Simulation summary

When Rh₂TaV₅ (P4̄m2) is calculated with MACE-MPA-0 (machine-learned potential), the lowest optical phonon frequency at Γ (imaginary shown as negative) is 95.30 1/cm. When NbRh2Cu (P4/mmm) is calculated with OFR2, the DOS near EF (about ±0.2 eV) is 0.248 states/eV per atom and the mean Fermi speed is 4.927 10⁵ m/s. We ran LDA on PtS₂SnTe₂ (P3m1) (under biaxial strain of -1% in the (0001) plane) and found that its DOS near EF (about ±0.2 eV) is 0.257 states/eV per atom. When BaNa₂O₄Pt (I4̄m2) is calculated with HSE06, the c44 is 21.16 GPa, the VRH Poisson's ratio is 0.291, the longitudinal sound velocity vl (polycrystalline) is 4.274 km/s, the transverse wave speed cT in a polycrystalline solid is 2.321 km/s and the elastic-constant Debye temperature TD is 310.4 K. As measured, TeO2 (paratellurite, P41212) has a density of 6 g/cm³ (293 K). When tellurium dioxide (TeO₂) (P4₂/mbc) is calculated with r²SCAN+D3(BJ), the density ρ is 5.460 g/cm³, the average nearest-neighbour interatomic distance is 1.874 Å, the a is 8.521 Å, the length of lattice vector c is 5.348 Å and the average distance d_avg from Te to the 3 nearest atoms is 1.907 Å. We ran LDA on Al₂RhTi (P6̄m2) (in the TiAgAl₂ lattice) and found that its DOS near EF (about ±0.2 eV) is 0.865 states/eV per atom and its mean Fermi speed is 3.041 10⁵ m/s. We ran GGA-PBEsol on Ru₃Ti₂Zr (P4/mmm) and found that its c33 is 390.2 GPa, its c44 is 78.29 GPa, its VRH Poisson's ratio is 0.307, its longitudinal sound velocity vl (polycrystalline) is 6.216 km/s, its transverse wave speed cT in a polycrystalline solid is 3.283 km/s and its elastic-constant Debye temperature TD is 442.6 K. We ran r²SCAN on HfTi₂Zn (P4/mmm) and found that its mean atomic volume is 17 Å³/atom.